Simulation summary

According to DFT-LDA, In3AlSb2As2 [C2] has a formation energy of -0.19 eV/atom.